Computed values

## gaseous OsOCl3⁻, singlet, anion of: trichlorooxoosmium
ωB97X-D3(BJ) results
Os-O internuclear distance: 1.671 Å
distance from central Os to ligand Cl: 2.304 Å
θ_min(Cl–Os–Cl): 98 degrees
largest Cl–Os–Cl bond angle: 99 degrees
chlorine–osmium–oxygen angle: 119 degrees

## gaseous OsO⁺, sextet, cation of: osmium monoxide
ωB97X-D3(BJ) results
remark: a ground state's spin is unsure
Os-O internuclear distance: 1.714 Å

## gaseous OsOF3, name: trifluorooxoosmium
ωB97X-D3(BJ) results
Os-O internuclear distance: 1.645 Å
distance from central Os to ligand F: 1.849 Å
θ_min(F–Os–F): 84 degrees
largest F–Os–F bond angle: 158 degrees
smallest F–Os–O valence angle: 99 degrees
largest ∠F–Os–O: 154 degrees

## gaseous OsO3
PBE0-D3(BJ) results
interatomic distance between the central osmium atom and the oxygen atom of the ligand: 1.677 Å
intrinsic atomic orbital (IAO) charge of the central Os atom: 1.65 e
q_Bader(Os), central atom: 2.19 e